Simulation summary

Q: What does DFT (r2SCAN) give for trigonal HfTiNbN₃ (space group P3̄m1, trigonal) (+3% uniaxial strain along [0001])?
A: The electronic DOS in a window of about ±0.4 eV centered on the Fermi energy is 0.393 states/eV per atom, the total energy per atom referenced to zero strain is 8.537 meV atom⁻¹ and the σ (uniaxial, tension positive) is 8.768 GPa.